Computed values

CdP8Te (space group P2) by r2SCAN+rVV10 -> ρ 3.44 g cm⁻³, signed distance to the hull of all other phases (positive above) 27 meV/atom, energy of cohesion 3.30 eV/atom